First-principles data

Ba3SrOs2O9 [P-3m1] by r2SCAN meta-GGA → electron effective mass m* 1.70 m_0
AgCr2O6 [P-1, #2] by r2SCAN+U → effective density of states in the valence band at room temperature 1.7e+20 per cm³, splitting between the top valence band and the next same-spin band 0.06 eV, E_VBM − E_VBM(opposite spin) 0.85 eV
ScCu3Al2 [P63/mmc] by r2SCAN meta-GGA → number of 3d electrons per scandium atom in filled states 2.0, E_F-referenced center of mass of the occupied Sc 3d partial DOS -2.04 eV, number of 3d electrons per copper atom in filled states 9.7, E_F-referenced center of mass of the occupied Cu 3d partial DOS -3.79 eV, number of 3p electrons per aluminum atom in filled states 2.6, E_F-referenced center of mass of the occupied Al 3p partial DOS -3.60 eV
CsMnTe2 [C2/m, #12] by r2SCAN+rVV10 → m* of holes at 20° from the c-axis 0.34 m_0, m*_h,b 1.2 m_0, m_h* at 19° from [101] 2.3 m_0